Calculated properties

amorphous 3:1:2 indium-gallium-zinc oxide, In atom (bonded to 6 O; to 5 O without the defect; 3.75 Å from the defect) at an O vacancy (charge 0; the missing O was bonded to 4 In; nearest metals In at 2.0 Å, In at 2.1 Å, In at 2.2 Å, In at 2.6 Å and Ga at 3.5 Å) / LAK on r²SCAN geometries (remark: such values missed their lab check, which had only other elements; a learned potential made the glass; includes a lasting rearrangement of the glass) / QCC C_Q for In-115: -203 MHz
a-InGaO (In:Ga = 3:1), In atom (bonded to 5 O; to 4 O without the defect; 3.80 Å from the defect) at an O vacancy (charge 0; the missing O was bonded to 2 In and 2 Ga; nearest metals Ga at 1.7 Å, In at 2.3 Å, Ga at 2.4 Å, In at 2.5 Å and Ga at 3.5 Å) / LAK on r²SCAN geometries (remark: such values missed their lab check, which had only other elements; a learned potential made the glass; the structure isn't a minimum in HSE06; it may ionize in a larger cell) / QCC C_Q for In-115: -162 MHz
amorphous In-Ga-Zn oxide (In:Ga:Zn = 2:3:1), In atom (bonded to 6 O at 2.11 to 2.24 Å), defect-free, quenched sample 6 / r²SCAN with semicore states (remark: such values missed their lab check, which had only other elements; a learned potential made the glass) / QCC C_Q for In-115: -126 MHz
amorphous 1:3:6 indium-gallium-zinc oxide, In atom (bonded to 5 O; to 6 O without the defect; 2.48 Å from the defect) at an O vacancy (charge 0; the missing O was bonded to 3 In and 1 Zn; nearest metals In at 2.0 Å, Zn at 2.4 Å, In at 2.5 Å, In at 2.5 Å and In at 3.0 Å) / r²SCAN (remark: such values missed their lab check, which had only other elements; a learned potential made the glass; it may ionize in a larger cell; the sign means little, as η is near 1) / QCC C_Q for In-115: -167 MHz / asymmetry ηQ of the quadrupole coupling tensor: 0.96
amorphous 10:1:1 indium-gallium-zinc oxide, In atom (bonded to 5 O; to 6 O without the defect; 2.00 Å from the defect) at an O vacancy (charge +2; the missing O was bonded to 3 In and 1 Zn; nearest metals In at 2.0 Å, Zn at 2.2 Å, In at 2.2 Å, In at 2.9 Å and Zn at 3.1 Å) / r²SCAN (remark: such values missed their lab check, which had only other elements; a learned potential made the glass; includes a lasting rearrangement of the glass; the sign means little, as η is near 1) / QCC C_Q for In-115: 314 MHz / asymmetry ηQ of the quadrupole coupling tensor: 0.90
amorphous In-Zn oxide (In:Zn = 5:1), In atom (bonded to 5 O; to 6 O without the defect; 2.27 Å from the defect) at an O vacancy (charge +2; the missing O was bonded to 3 In; nearest metals In at 2.3 Å, In at 2.5 Å, In at 3.0 Å, In at 3.6 Å and In at 3.7 Å) / r²SCAN (remark: such values missed their lab check, which had only other elements; a learned potential made the glass; includes a lasting rearrangement of the glass) / QCC C_Q for In-115: 285 MHz / asymmetry ηQ of the quadrupole coupling tensor: 0.72
amorphous In2O3, In atom (bonded to 5 O at 2.05 to 2.26 Å), defect-free, quenched sample 5 / r²SCAN with semicore states (remark: such values missed their lab check, which had only other elements; a learned potential made the glass) / QCC C_Q for In-115: 235 MHz
amorphous 4:1:1 indium-gallium-zinc oxide, In atom (bonded to 6 O; 3.99 Å from the defect) at interstitial H (charge -1; as a hydroxyl; nearest metals Ga at 2.4 Å, In at 2.7 Å, In at 2.7 Å, In at 2.9 Å and In at 3.1 Å) / HSE06 on r²SCAN geometries (remark: such values missed their lab check, which had only other elements; a learned potential made the glass; metals trap two of the electrons, and in HSE06 such forms are almost never as stable as charge +1; includes a lasting rearrangement of the glass) / QCC C_Q for In-115: 190 MHz
amorphous 2:1:2 indium-gallium-zinc oxide, In atom (bonded to 5 O; 2.52 Å from the defect) at an O vacancy with one H 3.2 Å away (charge -1; as H on metal; the missing O was bonded to 1 In, 1 Ga and 2 Zn; the metals nearest to the vacant site are Ga at 1.5 Å, In at 1.9 Å, Zn at 2.2 Å, In at 3.0 Å and In at 3.6 Å) / r²SCAN (remark: such values missed their lab check, which had only other elements; a learned potential made the glass; metals trap two of the electrons, and in HSE06 such forms are almost never as stable as charge +1; the sign means little, as η is near 1) / QCC C_Q for In-115: -331 MHz / asymmetry ηQ of the quadrupole coupling tensor: 0.93
amorphous 2:1:1 indium-gallium-zinc oxide, In atom (neighbours O at 2.12, 2.18, 2.21 and 2.31 Å; H at 1.74 Å; nearest metal Ga at 3.02 Å; 1.74 Å from the defect) at an O vacancy with one H 2.1 Å away (charge -1; as H on metal; the missing O was bonded to 2 In and 1 Ga; the metals nearest to the vacant site are Ga at 1.5 Å, In at 1.7 Å, In at 2.3 Å, Ga at 3.8 Å and In at 3.9 Å) / HSE06 on r²SCAN geometries (remark: such values missed their lab check, which had only other elements; a learned potential made the glass; metals trap two of the electrons, and in HSE06 such forms are almost never as stable as charge +1) / QCC C_Q for In-115: -414 MHz / asymmetry ηQ of the quadrupole coupling tensor: 0.32
amorphous 3:1:1 indium-gallium-zinc oxide, In atom (bonded to 5 O; 3.76 Å from the defect) at an O vacancy (charge +2; the missing O was bonded to 2 In and 1 Ga; nearest metals Ga at 2.1 Å, In at 2.2 Å, In at 2.3 Å, In at 3.2 Å and Zn at 3.3 Å) / LAK on r²SCAN geometries (remark: such values missed their lab check, which had only other elements; a learned potential made the glass; includes a lasting rearrangement of the glass) / QCC C_Q for In-115: -293 MHz
amorphous 3:2:1 indium-gallium-zinc oxide, In atom (bonded to 5 O; 3.67 Å from the defect) at interstitial H (charge +1; as a hydroxyl; nearest metals In at 2.5 Å, Zn at 2.5 Å, Zn at 2.8 Å, In at 2.9 Å and In at 3.0 Å) / r²SCAN (remark: such values missed their lab check, which had only other elements; a learned potential made the glass) / QCC C_Q for In-115: -230 MHz / asymmetry ηQ of the quadrupole coupling tensor: 0.79